DFT results

low-density amorphous structure of InGaZnO4 at 5.53 grams per cubic centimetre, Zn atom (bonded to 5 O at 1.90 to 2.18 Å), melt-quench model no. 6, without defects
functional: DFT-r2SCAN
remark: such values missed their lab check; a learned potential made the glass
quadrupole coupling C_Q of ⁶⁷Zn: -10.5 MHz
field-gradient asymmetry η: 0.58